Simulation summary

| Crystal | Symmetry | Functional | σ_abs/V for a small spherical nanoparticle in water at λ = 400–700 nm [μm²/μm³] | σ_abs/V for a small spherical nanoparticle in water at λ = 700–1350 nm [μm²/μm³] |
|---|---|---|---|---|
| CrIr2Zn2 | I4/mmm | DFT-r2SCAN | 8.1 | 2.4 |
| NiAuO2 | P6_3/mmc | r2SCAN+U | 15 | 23 |
| Sr3Ni2Zn4 | C2/m | DFT-r2SCAN | 24 | 6.1 |
| CrFePt2 | I-4m2 | DFT-r2SCAN | 11 | 3.3 |
| ScMgPt | Pnma | DFT-r2SCAN | 24 | 4.7 |
| Sc8CN3S4 | R-3m | DFT-r2SCAN | 11 | 18 |
| MgRh5In4 | P4/mmm | DFT-r2SCAN | 19 | 6.2 |
| Ti3NiZn2 | P4/mmm | DFT-r2SCAN | 15 | 4.9 |
| LaNiAu | P2_1/c | DFT-r2SCAN | 16 | 5.2 |
| Sr2Ir2Si | C2/c | DFT-r2SCAN | 14 | 5.7 |
| BaYbCdP2 | Cmc21 | r2SCAN+rVV10 | 6.7 | 3.2 |
| Y2SeBr2 | R-3m | r2SCAN+rVV10 | 39 | 18 |
| Ba2PdPt4Sn3 | P-4m2 | DFT-r2SCAN | 26 | 7.5 |
| Ni3Al2 | Fdd2 | DFT-r2SCAN | 19 | 6.3 |
| NiAl | C2/m | DFT-r2SCAN | 16 | 7.2 |
| Y3IrIn3Ge2 | P-62m | DFT-r2SCAN | 9.7 | 2.5 |
| YPt8Ag3 | R3m | DFT-r2SCAN | 19 | 3.9 |
| MgRh2Sn | P4/mmm | DFT-r2SCAN | 18 | 6.1 |
| Au4Sb2Te3 | C2/m | r2SCAN+rVV10 | 9.7 | 2.0 |
| TiV2 | P63/mmc | DFT-r2SCAN | 11 | 3.4 |
| Hf2MnGa | P4/mmm | DFT-r2SCAN | 8.1 | 2.4 |
| Sr2Ag3Zn5 | P-4m2 | DFT-r2SCAN | 24 | 3.3 |
| La2Ag4InGa3 | P-4m2 | DFT-r2SCAN | 23 | 6.1 |
| AgGa | P-6m2 | DFT-r2SCAN | 8.7 | 2.1 |